DFT results

| Crystal | Space group | Case | Method | Remark | Result |
|---|---|---|---|---|---|
| amorphous Ga-Zn-O with Ga:Zn = 2:1 | - | Ga atom (bonded to 4 O at 1.82 to 1.88 Å) (the 3rd highest in coupling of 4 such), defect-free, melt-quenched sample 3 | HSE06 on r2SCAN geometries | such values missed their lab check; a learned potential made the glass | ⁷¹Ga C_Q -13.7 MHz |
| Si-N bond scission by aqueous HF in SiF<sub>3</sub>-NHSiF<sub>3</sub> (a model cluster for Si3N4) | - | with 3 extra explicit water molecules and 1 M etchant, via an associative route | PBE0-D3(BJ)/SMD//B3LYP-D4 | this method missed its lab check | relative Gibbs free energy of transition state 4 at 25 °C (Si–N bond cleavage and H transfer, separated reactants = 0) -9.6 kJ mol⁻¹; Gibbs free energy of the product complex relative to the separated reactants at 25 °C -33.3 kJ mol⁻¹ |
| wurtzite AlN with Y on 33.3% of the cation sites | - | (0001) film at +2% biaxial strain, one quasi-random Al32Y16N48 cell, uniform polarization reversal through the layered hexagonal structure | r2SCAN+rVV10 | - | P<sub>s</sub> along c (ΔP/2) 94.1 μC cm⁻²; average displacement of the anions with respect to the cations 0.982 angstrom; effective charge per anion over the polarization reversal path -3.05 e |
| cubic RuAl | #221 | Sc atom occupying an Al lattice site | r²SCAN | - | Sc Bader charge 1.50 e; local magnetic moment on Sc 0 Bohr magnetons; shortest Sc-Ru interatomic distance 2.66 angstrom; shortest Sc-Al interatomic distance 2.98 angstrom |
| p(2×1)-O/W(110) (0.5 ML, threefold hollow) | - | Si atom (in SiH3; bonded to 3 H, and to 3 W of the surface) of the adsorbed product of the step SiH3(NiPr2) → SiH3* + NiPr2*, adsorption density 0.88 nm⁻² | r2SCAN ΔSCF on r2SCAN+rVV10 geometries | not checked against measurements; the product may have lower forms | vacuum-referenced Si 2p3/2 BE shift (adsorbate-free substrate's work function added) from the gas-phase SiH<sub>3</sub>(NiPr<sub>2</sub>) value for Si with bonds to 3 H and N -1.91 eV; initial-state part of the Si 2p3/2 shift (relative to Si bonded to 3 H and N in gaseous SiH3(NiPr2), after adding the adsorbate-free surface's work function) 1.22 eV; final-state (screening) part of the Si 2p3/2 shift (relative to Si bonded to 3 H and N in gaseous SiH3(NiPr2), after adding the adsorbate-free surface's work function) -3.13 eV |
| MoOF<sub>4</sub> adsorbed on Mo(110) already carrying 14.3 Zn adatoms per square nanometre | - | simulation cell of 1.12 nm² in the surface plane | r2SCAN+rVV10//rev-vdW-DF2 | the same calculation in rev-vdW-DF2 missed its lab check on clean surfaces | E<sub>ads</sub> (negative if bound) -1.96 eV |
| monoclinic As<sub>2</sub>Se<sub>3</sub> | #12 | Au atom occupying an As lattice site, Wyckoff position 4i, 3-fold coordinated by Se, average bond length 2.47 Å | DD-RSH-CAM | - | Au–Se nearest-neighbour bond length for charge +2 2.54 angstrom; Δr(Au) from the lattice site, q = +2 0.58 angstrom; Au–Se nearest-neighbour bond length for charge +1 2.60 angstrom; Δr(Au) from the lattice site, q = +1 0.41 angstrom; Au–Se nearest-neighbour bond length for charge 0 2.56 angstrom; Δr(Au) from the lattice site, q = 0 0.64 angstrom |
| amorphous SiO<sub>2</sub> film on amorphous InGaZnO<sub>4</sub> | - | Ga atom (bonded to 3 O at 1.86 to 1.91 Å and 1 N at 1.87 Å; bonded to the added N; 2.6 Å into the amorphous InGaZnO4 from the interface) at an O vacancy with added N (charge -1; 1.3 Å into the amorphous InGaZnO4 from the interface) in a stack | HSE06 ΔSCF | atoms' shifts narrowly missed their lab check; one small model of the interface | Ga 2p core-level shift with respect to the mean binding energy in the interior of a-InGaZnO<sub>4</sub> without the defect -0.87 eV |
| decomposition of chemisorbed or physisorbed SiH<sub>2</sub>OCH(CH<sub>3</sub>)<sub>2</sub> to surface-bound SiHOCH(CH<sub>3</sub>)<sub>2</sub> and H on Si/Ti-terminated Ti<sub>5</sub>Si<sub>3</sub>(0001) | - | - | rev-vdW-DF2 | not checked against measurements; the program warned about an electronic state | Δ<sub>r</sub>E for separately adsorbed species -0.77 eV |
| amorphous InGaZnO<sub>4</sub> cooled from the melt at 3 K/ps | - | O atom (neighbours Zn at 1.99 Å (which has 4 O), In at 2.04 Å (4 O), In at 2.10 Å (5 O); 2.31 Å from the defect) at an O vacancy (charge +2; the missing O was bonded to 2 In, 1 Ga and 1 Zn; nearest metals In at 2.3 Å, Zn at 2.4 Å, In at 2.4 Å, Ga at 2.7 Å and Zn at 3.2 Å) | LAK with a full core hole on r2SCAN geometries | such values missed their lab check; a learned potential made the glass | ΔE<sub>onset</sub> (O K-edge XAS, relative to the same atom without the defect) -1.08 eV; shift in the center of gravity of the O K-edge absorption relative to the same atom without the defect -0.18 eV |
| tetragonal SrTiO<sub>3</sub> | - | Tc atom occupying a Ti lattice site, N↑ − N↓ equivalent to 0 μB at q = +3 and 1 μB at q = +2 | DD-r2SCAN + one-dimensional multiphonon theory with HSE06 coupling | the carrier changes its orbital on the way; depends on the cell's size; may include a distortion of the host itself; from an extrapolated curve; other routes probably dominate; such values missed their lab check badly, and real capture can be far faster | electron-capture cross section of the +3 charge state at room temperature, direct multiphonon process 3e-21 cm² |
| amorphous In-Ga-Zn oxide (In:Ga:Zn = 2:1:3) | - | Ga atom (bonded to 4 O; 2.98 Å from the defect) at interstitial H (charge +1; as a hydroxyl; nearest metals Zn at 2.4 Å, In at 2.5 Å, Zn at 2.7 Å, In at 2.7 Å and Ga at 3.0 Å) | HSE06 on r2SCAN geometries | such values missed their lab check; a learned potential made the glass; includes a lasting rearrangement of the glass | ⁷¹Ga C_Q -10.1 MHz |
| wurtzite ZnO with Ca on 25% of the cation sites | - | (0001) film at +2% biaxial strain, one quasi-random Zn36Ca12O48 cell | GGA-PBEsol | not checked against measurements | c-axis longitudinal speed of sound under open-circuit conditions 5.69 km s⁻¹ |
| the reactant complex of the gas-phase abstraction Nb(N(CH3)2)5 + OH → Nb(CH3NCH2)(N(CH3)2)4 + H2O | - | doublet | ωB97X-D3(BJ) | - | entropy with respect to the infinitely separated reactants (298 K, 1 bar) -137.9 J/(mol K); Nb–O distance for the extra bond between the two reactants 2.00 angstrom; Mayer bond order of the additional Nb–O bond between the two reactants 1.06; sum of Hirshfeld charges on the atoms of the first reactant 0.24 e; spin density summed over the first reactant's atoms 1.00 |
| the aqueous cleavage of the Si-H bond of SiH2(SiH3)-H (a cluster model of silicon) by HF with H3O⁺ | - | 3 further explicit waters, etchant at 1 mol/L, its parts already together, direct path with no adduct | LC-ωPBE-D3(BJ)/SMD//B3LYP-D4 | this method missed its lab check; the change with temperature is unreliable | lg(k/s⁻¹) per bond from Eyring theory at 80 °C and c(preassociated etchant) = 1 mol/L -3.5 |
| O-vacancy center plus extra F in the near-interface region of the Si<sub>4</sub>O<sub>5</sub>N<sub>2</sub>/Si(001) structure | - | 1.5 Å into the a-Si<sub>4</sub>O<sub>5</sub>N<sub>2</sub> from interface 1 | HSE | one site in one model; the passivant doesn't stay bonded at the defect; not checked against measurements | F binding energy with respect to the isolated atom, Fermi energy at the conduction-band edge of Si (positive if binding is favourable) 4.39 eV |